ωB97M-V/SMD//B3LYP-D4 gives NH3-promoted Si–N hydrolysis of the silicon nitride model cluster Si(NHSiH3)2F-NHSiH3 in water (microsolvated by 3 extra waters, 1 mol/L etchant, associative route) (remark: this method missed its lab check; the change with temperature is unreliable; a lower path may exist; ωB97M-V's Si-N barriers are far below those from measured etch rates) an overall free-energy barrier ΔG‡ (80 °C, largest climb from the reactants or any earlier minimum) of 59.1 kJ/mol and a log10 of the Eyring rate constant per bond (s⁻¹) at 80 °C and 1 M etchant of 4.1. LAK on r²SCAN geometries gives an O atom (neighbours Ga at 1.95 Å (which has 5 O), Ga at 1.96 Å (5 O), In at 2.11 Å (5 O); H at 2.26 Å; 2.26 Å from the defect) at interstitial H (charge 0; as H on metal; nearest metals In at 1.9 Å, Ga at 2.3 Å, In at 2.5 Å, Ga at 2.9 Å and In at 3.1 Å) in amorphous In-Ga-O with In:Ga = 1:1 (remark: a learned potential made the glass; the structure isn't a minimum in HSE06; this form is never the stable one in HSE06) a local s spin magnetization inside the PAW sphere of 0.007 electrons and an α minus β p-electron population in the atom's PAW sphere of 0.188 electrons. ωB97M-V//r²SCAN+rVV10 gives the reaction Li* + F* + CH3CN(g) → Li vacancy + LiF(CH3CN)(g) at a top Li atom (originally bonded to 5 F) on LiF (100) (1.18 nm^2 surface supercell) (remark: not checked against measurements) an overall reaction energy per removed atom of 3.24 eV. HSE06 predicts that Pt at the Ga position (Pt_Ga) in monoclinic gallia (4i Wyckoff site, 6 O neighbours, mean distance 2.00 Å) (remark: a lower state may be missing; a further charge may be stable) has a lowest stable charge state q of -1 e.